Simulation summary

(NH4)2(H3PO4)(SO4) (space group Pc, No. 7) was studied in r2SCAN+rVV10, where its volumetric mass density equals 1.90 g/cm³, its formation energy ΔE_cp relative to the most competing phases equals -2 meV atom⁻¹ and its cohesive energy E_c equals 3.99 eV/atom.

Within r2SCAN+rVV10, α-diarsenic triselenide is found to have a volumetric mass density of 4.91 g/cm³, a formation energy ΔE_cp relative to the most competing phases of -34 meV atom⁻¹ and a cohesive energy E_c of 2.98 eV/atom. In the lab, As2Se3 (P21/c) shows a density of 4.85 g/cm³ (monoclinic, single crystal, 293 K). In the lab, As2Se3 (phase not stated) shows a cohesive energy of 2.93 eV per atom (heats of formation).

CaNi4B (space group P6/mmm, No. 191) was studied in r2SCAN meta-GGA, where its volumetric mass density equals 6.48 g/cm³, its formation energy ΔE_cp relative to the most competing phases equals -6 meV atom⁻¹, its cohesive energy E_c equals 4.76 eV/atom and its density of states at the Fermi energy equals 0.52 per eV per atom.

Within r2SCAN meta-GGA, Ca2Cu6P5 (space group I4/mmm, No. 139) is found to have a volumetric mass density of 5.27 g/cm³, a formation energy ΔE_cp relative to the most competing phases of 1 meV atom⁻¹, a cohesive energy E_c of 3.98 eV/atom and a density of states at the Fermi energy of 0.17 per eV per atom.